Calculated properties

trigonal Zr3SeTe5 (space group P3m1) | LDA (remark: doubtful: it includes the strain energy of another functional's geometry) | formation energy from the elements: -0.95 eV per atom